DFT results

amorphous multicomponent oxide with In, Ga and Zn cations in a mole ratio of 2:1:2, Zn atom (neighbours O at 1.92, 1.94, 2.01 and 2.04 Å; H at 1.75 Å; nearest metal Ga at 2.91 Å; 1.75 Å from the defect) at interstitial H (charge 0; as H on metal; nearest metals Zn at 1.7 Å, Zn at 1.8 Å, In at 2.9 Å, In at 3.3 Å and In at 3.5 Å) by LAK on r2SCAN geometries (remark: a learned potential made the glass; the structure isn't a minimum in HSE06; the isotropic part lacks core polarization; this form is never the stable one in HSE06) → isotropic ⁶⁷Zn hyperfine coupling -56.0 MHz, principal ⁶⁷Zn hyperfine value (smallest in size) -37.4 MHz, principal ⁶⁷Zn hyperfine value (middle in size) -52.6 MHz, principal ⁶⁷Zn hyperfine value (largest in size) -77.9 MHz
amorphous multicomponent oxide with In, Ga and Zn cations in a mole ratio of 1:2:1, Zn atom (neighbours O at 1.92, 2.01, 2.05 and 2.14 Å; nearest metal Ga at 2.82 Å; 1.84 Å from the defect) at an O vacancy (charge +1; the missing O was bonded to 1 In and 2 Zn; nearest metals Zn at 1.8 Å, In at 1.8 Å, Zn at 1.9 Å, Ga at 3.5 Å and Ga at 3.7 Å) by LAK on r2SCAN geometries (remark: not checked against measurements; a learned potential made the glass; the isotropic part lacks core polarization; this form is never the stable one in HSE06) → isotropic ⁶⁷Zn hyperfine coupling 43.8 MHz, principal ⁶⁷Zn hyperfine value (smallest in size) 38.9 MHz, principal ⁶⁷Zn hyperfine value (middle in size) 41.5 MHz, principal ⁶⁷Zn hyperfine value (largest in size) 51.1 MHz
amorphous Ga-Zn oxide (Ga:Zn = 1:1), Zn atom (neighbours O at 1.92, 1.98 and 1.99 Å; nearest metal Ga at 2.73 Å; 1.93 Å from the defect) at an O vacancy (charge +1; the missing O was bonded to 1 Ga and 3 Zn; nearest metals Zn at 1.9 Å, Zn at 1.9 Å, Ga at 2.0 Å, Zn at 2.1 Å and Zn at 3.7 Å) by LAK on r2SCAN geometries (remark: not checked against measurements; a learned potential made the glass; the isotropic part lacks core polarization; this form is never the stable one in HSE06) → isotropic ⁶⁷Zn hyperfine coupling 126 MHz, principal ⁶⁷Zn hyperfine value (smallest in size) 118 MHz, principal ⁶⁷Zn hyperfine value (middle in size) 121 MHz, principal ⁶⁷Zn hyperfine value (largest in size) 139 MHz
In-Zn-O in the amorphous phase (In:Zn at. ratio 1:3), Zn atom (neighbours O at 1.90, 2.06, 2.09 and 2.10 Å; H at 1.72 Å; nearest metal Zn at 2.86 Å; 1.72 Å from the defect) at interstitial H (charge 0; as H on metal; nearest metals Zn at 1.7 Å, Zn at 2.0 Å, Zn at 2.0 Å, Zn at 2.7 Å and Zn at 3.1 Å) by LAK on r2SCAN geometries (remark: a learned potential made the glass; the structure isn't a minimum in HSE06; the isotropic part lacks core polarization; this form is never the stable one in HSE06) → isotropic ⁶⁷Zn hyperfine coupling 32.1 MHz, principal ⁶⁷Zn hyperfine value (smallest in size) 17.9 MHz, principal ⁶⁷Zn hyperfine value (middle in size) 29.3 MHz, principal ⁶⁷Zn hyperfine value (largest in size) 49.0 MHz
Ga-Zn-O in the amorphous phase (Ga:Zn at. ratio 1:5), Zn atom (neighbours O at 1.93, 1.98, 2.02 and 2.07 Å; nearest metal Zn at 2.77 Å; 5.26 Å from the defect) at an O vacancy (charge +1; the missing O was bonded to 4 Zn; nearest metals Zn at 1.7 Å, Zn at 1.9 Å, Zn at 2.1 Å, Zn at 2.5 Å and Zn at 3.4 Å) by r²SCAN (remark: not checked against measurements; a learned potential made the glass; the isotropic part lacks core polarization; this form is never the stable one in HSE06) → isotropic ⁶⁷Zn hyperfine coupling 5.1 MHz, principal ⁶⁷Zn hyperfine value (smallest in size) 4.5 MHz, principal ⁶⁷Zn hyperfine value (middle in size) 4.7 MHz, principal ⁶⁷Zn hyperfine value (largest in size) 6.2 MHz
amorphous multicomponent oxide with In, Ga and Zn cations in a mole ratio of 1:3:2, Zn atom (neighbours O at 1.92, 1.92 and 1.97 Å; H at 1.80 and 1.92 Å; nearest metal Zn at 2.94 Å; 1.8 Å from the defect) at an O vacancy holding two H (charge +1; as two H on metals; the missing O was bonded to 1 In, 1 Ga and 2 Zn; nearest metals Ga at 1.7 Å, Zn at 1.9 Å, Zn at 2.3 Å, In at 2.8 Å and Zn at 3.5 Å) by HSE06 on r2SCAN geometries (remark: a learned potential made the glass; the isotropic part lacks core polarization; this form is never the stable one in HSE06) → isotropic ⁶⁷Zn hyperfine coupling -11.9 MHz, principal ⁶⁷Zn hyperfine value (smallest in size) 3.2 MHz, principal ⁶⁷Zn hyperfine value (middle in size) -15.2 MHz, principal ⁶⁷Zn hyperfine value (largest in size) -23.8 MHz
amorphous multicomponent oxide with In, Ga and Zn cations in a mole ratio of 1:1:4, Zn atom (neighbours O at 1.91, 1.99, 2.19, 2.22 and 2.39 Å; H at 2.02 Å; nearest metal Ga at 2.83 Å; 2.02 Å from the defect) at interstitial H (charge 0; as H on metal; nearest metals Zn at 1.7 Å, Zn at 2.0 Å, Zn at 3.0 Å, Zn at 3.2 Å and In at 3.3 Å) by r²SCAN (remark: a learned potential made the glass; the structure isn't a minimum in HSE06; the isotropic part lacks core polarization; this form is never the stable one in HSE06) → isotropic ⁶⁷Zn hyperfine coupling -32.4 MHz, principal ⁶⁷Zn hyperfine value (smallest in size) -26.1 MHz, principal ⁶⁷Zn hyperfine value (middle in size) -31.1 MHz, principal ⁶⁷Zn hyperfine value (largest in size) -40.0 MHz
amorphous multicomponent oxide with In, Ga and Zn cations in a mole ratio of 5:1:6, Zn atom (neighbours O at 1.90, 1.98 and 2.00 Å; nearest metal Zn at 2.80 Å; 1.89 Å from the defect) with the most spin in its sphere at an O vacancy holding one H (charge 0; as H on metal; the missing O was bonded to 1 In and 3 Zn; nearest metals Zn at 1.9 Å, Zn at 2.0 Å, In at 2.2 Å, Zn at 2.2 Å and Zn at 3.1 Å) by HSE06 on r2SCAN geometries (remark: not checked against measurements; a learned potential made the glass; it may ionize in a larger cell; the isotropic part lacks core polarization; this form is never the stable one in HSE06) → isotropic ⁶⁷Zn hyperfine coupling 273 MHz, principal ⁶⁷Zn hyperfine value (smallest in size) 263 MHz, principal ⁶⁷Zn hyperfine value (middle in size) 265 MHz, principal ⁶⁷Zn hyperfine value (largest in size) 291 MHz
low-density amorphous structure of InGaZnO₄ at 5.24 grams per cubic centimetre, Zn atom (neighbours O at 1.97, 1.98, 2.04 and 2.11 Å; H at 1.69 Å; nearest metal Zn at 2.93 Å; 1.69 Å from the defect) at interstitial H (charge 0; as H on metal; nearest metals Zn at 1.7 Å, In at 2.2 Å, Zn at 2.5 Å, Ga at 2.8 Å and In at 3.1 Å) by r²SCAN (remark: a learned potential made the glass; the structure isn't a minimum in HSE06; the isotropic part lacks core polarization; this form is never the stable one in HSE06) → isotropic ⁶⁷Zn hyperfine coupling -58.6 MHz, principal ⁶⁷Zn hyperfine value (smallest in size) -37.9 MHz, principal ⁶⁷Zn hyperfine value (middle in size) -60.2 MHz, principal ⁶⁷Zn hyperfine value (largest in size) -77.8 MHz
Ga-Zn-O in the amorphous phase (Ga:Zn at. ratio 1:2), Zn atom (neighbours O at 1.85, 1.87 and 1.99 Å; nearest metal Zn at 3.08 Å; 4.14 Å from the defect) at an O vacancy (charge +1; the missing O was bonded to 4 Zn; nearest metals Zn at 1.8 Å, Zn at 2.2 Å, Zn at 2.2 Å, Zn at 2.5 Å and Zn at 3.3 Å) by HSE06 on r2SCAN geometries (remark: not checked against measurements; a learned potential made the glass; it may ionize in a larger cell; the isotropic part lacks core polarization; this form is never the stable one in HSE06) → isotropic ⁶⁷Zn hyperfine coupling 19.9 MHz, principal ⁶⁷Zn hyperfine value (smallest in size) 19.3 MHz, principal ⁶⁷Zn hyperfine value (middle in size) 19.7 MHz, principal ⁶⁷Zn hyperfine value (largest in size) 20.6 MHz
amorphous Ga-Zn oxide (Ga:Zn = 2:1), Zn atom (neighbours O at 1.88, 1.92, 2.00 and 2.12 Å; nearest metal Ga at 2.81 Å; 7.08 Å from the defect) at an O vacancy holding one H (charge 0; as H on metal; the missing O was bonded to 2 Ga and 1 Zn; nearest metals Zn at 1.8 Å, Ga at 1.8 Å, Ga at 2.4 Å, Ga at 3.0 Å and Ga at 3.3 Å) by LAK on r2SCAN geometries (remark: not checked against measurements; a learned potential made the glass; the isotropic part lacks core polarization; this form is never the stable one in HSE06) → isotropic ⁶⁷Zn hyperfine coupling 17.4 MHz, principal ⁶⁷Zn hyperfine value (smallest in size) 16.7 MHz, principal ⁶⁷Zn hyperfine value (middle in size) 16.8 MHz, principal ⁶⁷Zn hyperfine value (largest in size) 18.7 MHz
amorphous multicomponent oxide with In, Ga and Zn cations in a mole ratio of 4:2:3, Zn atom (neighbours O at 1.97, 1.98, 2.15 and 2.20 Å; nearest metal In at 3.06 Å; 2.03 Å from the defect) at an O vacancy (charge +1; the missing O was bonded to 3 In and 1 Zn; nearest metals Zn at 2.0 Å, In at 2.1 Å, In at 2.6 Å, In at 3.1 Å and Zn at 3.6 Å) by LAK on r2SCAN geometries (remark: not checked against measurements; a learned potential made the glass; it may ionize in a larger cell; the isotropic part lacks core polarization; this form is never the stable one in HSE06) → isotropic ⁶⁷Zn hyperfine coupling 73.4 MHz, principal ⁶⁷Zn hyperfine value (smallest in size) 70.6 MHz, principal ⁶⁷Zn hyperfine value (middle in size) 71.7 MHz, principal ⁶⁷Zn hyperfine value (largest in size) 78.0 MHz